Relaxed structures from a DFT study of the reaction O-H* + SiH(NMe2)3 → O-SiH(NMe2)2* + HNMe2 (first ligand exchange) on hydroxylated anatase TiO2(001), with 4.7 terminal OH per nm²

They can include metastable forms and reference structures, such as a clean host or a free molecule. Learned potentials proposed many of the starting structures, and made any amorphous part.

A slab (C4H24N2O78SiTi36), relaxed in r2SCAN+rVV10 with the first 63 atoms held:
145
Lattice="11.3252 0 0 0 11.3252 0 0 0 30" pbc="T T F"
H 8.209 0.358 6
H 1.219 0.565 6.51
H 5.074 3.08 6.616
O 7.602 0.597 6.709
H 11.316 2.146 6.725
O 0.296 0.587 6.818
O 3.492 0.589 6.821
H 3.692 1.567 6.768
H 7.426 2.144 6.76
O 11.254 3.138 6.788
O 4.137 3.077 6.883
O 7.269 3.125 6.881
O 0.017 5.879 7.621
O 3.733 5.895 7.627
O 7.56 5.909 7.598
O 11.28 9.149 7.622
O 3.805 9.166 7.598
O 7.571 9.197 7.658
Ti 11.31 4.165 8.206
Ti 3.755 10.856 8.22
Ti 7.536 10.867 8.233
Ti 3.772 4.221 8.28
Ti 7.527 4.213 8.252
Ti 11.322 10.812 8.269
Ti -0.001 7.499 8.414
Ti 3.772 7.538 8.405
Ti 7.549 7.511 8.417
O 9.453 11.131 8.65
O 5.666 11.151 8.643
O 1.91 3.917 8.657
O 9.411 4.004 8.693
O 5.644 4.198 8.778
O 5.663 7.532 8.775
O 9.434 7.519 8.785
O 1.884 7.566 8.78
O 1.871 10.9 8.752
O 3.765 3.738 10.233
O 7.541 3.722 10.218
O 11.323 3.737 10.187
O 7.551 11.246 10.197
O 11.315 11.25 10.237
O 3.781 11.277 10.204
O 3.774 7.502 10.328
O 7.546 7.479 10.333
O 11.324 7.494 10.337
Ti 1.874 3.714 10.639
Ti 9.431 3.734 10.633
Ti 5.655 11.305 10.639
Ti 9.438 11.298 10.65
Ti 5.659 3.75 10.664
Ti 1.887 7.501 10.727
Ti 5.658 7.518 10.728
Ti 9.437 7.51 10.728
Ti 1.89 11.271 10.658
O 1.876 1.839 11.058
O 5.665 1.846 11.06
O 9.434 1.844 11.06
O 1.883 5.615 11.093
O 5.657 5.632 11.125
O 9.435 5.617 11.103
O 1.894 9.389 11.119
O 5.66 9.404 11.093
O 9.427 9.398 11.096
O 5.645 11.3 12.626
O 9.439 11.283 12.607
O 1.888 3.729 12.673
O 5.654 3.729 12.69
O 9.423 3.724 12.683
O 1.876 7.511 12.67
O 5.67 7.52 12.7
O 9.426 7.506 12.697
O 1.89 11.293 12.656
Ti 1.884 9.415 13.039
Ti 5.655 9.418 13.029
Ti 9.436 9.404 13.028
Ti 5.65 1.845 13.109
Ti 9.431 1.834 13.075
Ti 1.888 1.863 13.103
Ti 1.879 5.615 13.1
Ti 5.66 5.593 13.121
Ti 9.431 5.58 13.128
O 3.77 9.418 13.428
O 11.321 9.413 13.431
O 7.547 9.458 13.42
O 0 1.834 13.506
O 7.546 1.839 13.519
O 3.779 5.637 13.537
O 11.313 5.605 13.55
O 3.764 1.834 13.552
O 7.537 5.63 13.574
O 9.444 1.414 14.965
O 1.891 6.027 14.995
O 1.885 9.368 14.991
O 5.661 9.435 14.975
O 9.431 9.429 14.982
O 5.674 1.611 15.051
O 1.853 1.691 15.082
O 5.638 5.745 15.135
O 9.434 5.771 15.11
Ti 3.772 9.419 15.35
Ti 7.546 9.433 15.332
Ti 11.322 9.396 15.352
Ti 3.774 1.431 15.541
Ti 7.56 1.4 15.484
Ti 11.316 1.387 15.466
Ti 0.009 6.07 15.524
Ti 3.767 6.091 15.501
Ti 7.542 6.043 15.552
O 7.536 7.737 16.051
O 3.827 7.766 16.129
O 11.28 7.763 16.146
O 0.035 11.044 16.13
O 3.749 11.049 16.138
O 7.532 11.042 16.16
O 7.816 2.534 16.831
O 10.95 2.548 16.853
H 7.673 3.509 16.942
O 0.293 5.032 16.943
O 3.382 5.001 16.936
O 3.808 2.463 16.957
H 3.707 3.453 17.025
H 0.077 4.057 16.994
H 10.01 2.559 17.112
O 7.556 5.118 17.128
H 2.437 5.017 17.18
H 5.774 3.685 18.133
H 9.342 8.585 18.117
H 6.875 8.813 18.436
Si 7.9 5.52 18.721
H 10.152 7.166 18.795
H 9.242 4.924 18.947
N 8.068 7.178 19.043
C 9.336 7.872 18.954
C 5.706 3.847 19.205
C 6.94 8.066 19.239
H 6.008 7.5 19.253
H 4.668 4.111 19.436
N 6.602 4.906 19.629
H 5.932 2.896 19.706
H 9.538 8.436 19.873
H 7.031 8.611 20.187
C 6.503 5.191 21.048
H 5.489 5.521 21.306
H 7.199 5.982 21.33
H 6.729 4.304 21.654

A slab (C4H24N2O78SiTi36), relaxed in r2SCAN+rVV10 with the first 63 atoms held:
145
Lattice="11.3252 0 0 0 11.3252 0 0 0 30" pbc="T T F"
H 8.209 0.358 6
H 1.219 0.565 6.51
H 5.074 3.08 6.616
O 7.602 0.597 6.709
H 11.316 2.146 6.725
O 0.296 0.587 6.818
O 3.492 0.589 6.821
H 3.692 1.567 6.768
H 7.426 2.144 6.76
O 11.254 3.138 6.787
O 4.137 3.077 6.883
O 7.269 3.125 6.881
O 0.017 5.879 7.621
O 3.733 5.895 7.627
O 7.56 5.909 7.598
O 11.28 9.149 7.622
O 3.805 9.166 7.598
O 7.571 9.197 7.658
Ti 11.31 4.165 8.206
Ti 3.755 10.856 8.22
Ti 7.536 10.867 8.233
Ti 3.772 4.221 8.28
Ti 7.527 4.213 8.252
Ti 11.322 10.812 8.269
Ti -0.001 7.499 8.414
Ti 3.772 7.538 8.405
Ti 7.549 7.511 8.417
O 5.666 11.151 8.643
O 1.909 3.917 8.657
O 9.411 4.004 8.693
O 9.453 11.131 8.65
O 5.644 4.198 8.778
O 5.663 7.532 8.775
O 9.434 7.519 8.785
O 1.884 7.566 8.78
O 1.871 10.9 8.752
O 3.765 3.738 10.233
O 7.541 3.722 10.218
O 11.323 3.737 10.187
O 7.551 11.246 10.197
O 11.315 11.25 10.237
O 3.781 11.277 10.204
O 3.774 7.502 10.328
O 7.546 7.479 10.333
O 11.324 7.494 10.337
Ti 1.874 3.714 10.639
Ti 9.431 3.734 10.633
Ti 5.655 11.305 10.639
Ti 9.438 11.298 10.65
Ti 5.659 3.75 10.664
Ti 1.887 7.501 10.727
Ti 5.658 7.518 10.728
Ti 9.437 7.509 10.728
Ti 1.89 11.271 10.658
O 1.876 1.839 11.058
O 5.665 1.846 11.059
O 9.434 1.844 11.06
O 1.883 5.615 11.093
O 5.657 5.631 11.125
O 9.435 5.617 11.103
O 1.894 9.389 11.119
O 5.66 9.404 11.093
O 9.427 9.398 11.096
O 5.646 11.3 12.626
O 9.434 11.282 12.608
O 1.886 3.728 12.673
O 5.655 3.73 12.69
O 9.426 3.724 12.683
O 1.874 7.511 12.668
O 5.67 7.52 12.699
O 9.426 7.505 12.697
O 1.89 11.293 12.657
Ti 1.882 9.416 13.04
Ti 5.654 9.419 13.03
Ti 9.432 9.404 13.03
Ti 5.653 1.846 13.108
Ti 9.431 1.833 13.076
Ti 1.89 1.863 13.104
Ti 1.882 5.616 13.096
Ti 5.661 5.595 13.121
Ti 9.43 5.579 13.126
O 3.769 9.415 13.428
O 11.318 9.413 13.433
O 7.546 9.452 13.424
O -0.001 1.829 13.507
O 7.545 1.845 13.519
O 3.779 5.633 13.533
O 3.763 1.837 13.554
O 7.541 5.629 13.574
O 11.313 5.602 13.551
O 9.442 1.412 14.966
O 5.675 1.598 15.048
O 1.895 6.043 14.988
O 1.883 9.366 14.99
O 5.659 9.437 14.975
O 9.429 9.419 14.983
O 1.852 1.694 15.087
O 5.638 5.764 15.126
O 9.435 5.773 15.117
Ti 7.543 9.43 15.34
Ti 3.77 9.418 15.35
Ti 11.32 9.389 15.353
Ti 3.775 1.428 15.54
Ti 7.558 1.401 15.486
Ti 11.315 1.381 15.466
Ti 0.018 6.065 15.518
Ti 3.77 6.096 15.496
Ti 7.548 6.052 15.551
O 7.524 7.744 16.082
O 3.822 7.768 16.132
O 11.283 7.757 16.149
O 0.033 11.039 16.13
O 3.744 11.048 16.138
O 7.533 11.041 16.162
O 7.81 2.53 16.836
O 10.936 2.537 16.855
O 0.322 5.001 16.917
O 3.375 4.989 16.916
O 3.831 2.457 16.959
H 3.739 3.448 17.022
H 7.632 3.493 16.984
H 0.085 4.03 16.968
H 9.989 2.559 17.087
H 2.422 4.982 17.135
O 7.511 5.121 17.121
H 9.425 6.713 17.736
H 5.785 6.361 18.475
Si 6.984 5.508 18.669
C 9.39 6.943 18.797
H 9.258 8.03 18.902
H 10.364 6.678 19.222
H 4.824 2.857 19.317
H 4.43 4.581 19.339
N 8.331 6.201 19.45
H 7.245 2.196 19.63
N 6.471 4.158 19.553
C 5.077 3.819 19.774
H 8.425 3.49 19.911
C 7.395 3.178 20.092
H 4.863 3.754 20.849
C 8.302 6.42 20.885
H 8.165 7.481 21.131
H 7.258 3.069 21.176
H 7.486 5.856 21.34
H 9.242 6.091 21.344
